DFT results

Crystal; System; Method; Remark; C_Q(¹⁷O) [MHz]; η (EFG)
a-InGaZnO4 model prepared by cooling at 270 K/ps; O atom (bonded to 2 In and 1 Zn at 1.99 to 2.09 Å), undefected host, quenched structure no. 7; r²SCAN; "such values missed their lab check; a learned potential made the glass"; 6.04; 0.32